Task: estimate the HSE06 + SOC result for CaSn5Se6 (C2/m).
Answer: undoped carriers of each sign (300 K) 2.6e+15 per cm³, undoped carriers of each sign (600 K) 3.8e+17 per cm³ and undoped carriers of each sign (900 K) 3.4e+18 per cm³

Task: estimate the r2SCAN + SOC result for CuAlOSe (P4/nmm) (remark: The undoped crystal's own electrons and holes change the coefficient by 10 μV/K or more up to 10²¹ per cm³ at 300 K, up to 10²¹ at 600 K and up to 10²¹ at 900 K, and the second set's often at heavier doping and lower temperature too. Those values hang on the overlap, and on giving electrons and holes the same relaxation time. r2SCAN can close a real gap. HSE06 gives these bands no gap).
Answer: undoped carriers of each sign (300 K) 8.3e+20 per cm³, undoped carriers of each sign (600 K) 9.4e+20 per cm³ and undoped carriers of each sign (900 K) 1.1e+21 per cm³

Task: estimate the r2SCAN + SOC result for Li$_{2}$CdSn (F-43m) (remark: The undoped crystal's own electrons and holes change the coefficient by 10 μV/K or more up to 10²⁰ per cm³ at 300 K, up to 10²⁰ at 600 K and up to 10²⁰ at 900 K, and the second set's often at heavier doping and lower temperature too. Those values hang on the overlap, and on giving electrons and holes the same relaxation time. r2SCAN can close a real gap. HSE06 gives these bands no gap).
Answer: undoped carriers of each sign (300 K) 6.6e+19 per cm³, undoped carriers of each sign (600 K) 9.6e+19 per cm³ and undoped carriers of each sign (900 K) 1.4e+20 per cm³

Task: estimate the HSE06 + SOC result for Bi4In2S9 (P-3c1).
Answer: undoped carriers of each sign (600 K) 7.1e+15 per cm³ and undoped carriers of each sign (900 K) 2.5e+17 per cm³

Task: estimate the HSE06 + SOC result for ordered Mg$_{0.6}$Hg$_{0.4}$Se (I-4m2).
Answer: undoped carriers of each sign (900 K) 7.6e+15 per cm³

Task: estimate the HSE06 + SOC result for BaYCuSeS$_{2}$ (Cmcm).
Answer: undoped carriers of each sign (900 K) 3.8e+14 per cm³

Task: estimate the HSE06 + SOC result for AuN2Te (P-1).
Answer: undoped carriers of each sign (600 K) 4e+15 per cm³ and undoped carriers of each sign (900 K) 2.5e+17 per cm³

Task: estimate the r2SCAN + SOC result for AgZn3InS5 (P1).
Answer: undoped carriers of each sign (900 K) 9.9e+14 per cm³

Task: estimate the HSE06 + SOC result for Mg$_{6}$Bi$_{2}$AsN (Fm-3m).
Answer: undoped carriers of each sign (300 K) 6.5e+14 per cm³, undoped carriers of each sign (600 K) 1.1e+17 per cm³ and undoped carriers of each sign (900 K) 1.2e+18 per cm³

Task: estimate the DFT-HSE06 result for DyPt₃B (P4mm, no. 99).
Answer: undoped carriers of each sign (300 K) 2.8e+21 per cm³, undoped carriers of each sign (600 K) 2.8e+21 per cm³ and undoped carriers of each sign (900 K) 2.8e+21 per cm³

Task: estimate the HSE06 + SOC result for AgAlSnTe$_{4}$ (I-4).
Answer: undoped carriers of each sign (600 K) 1.8e+15 per cm³ and undoped carriers of each sign (900 K) 9.8e+16 per cm³

Q: What does r2SCAN + SOC give for IrAl$_{3}$ (P6$_{3}$/mmc) (remark: The undoped crystal's own electrons and holes change the coefficient by 10 μV/K or more up to 10²¹ per cm³ at 300 K, up to 10²¹ at 600 K and up to 10²¹ at 900 K, and the second set's often at heavier doping and lower temperature too. Those values, of which some even have their sign reversed, hang on the overlap, and on giving electrons and holes the same relaxation time. HSE06 gives these bands no gap)?
A: The undoped carriers of each sign (300 K) is 2.3e+21 per cm³, the undoped carriers of each sign (600 K) is 2.3e+21 per cm³ and the undoped carriers of each sign (900 K) is 2.3e+21 per cm³.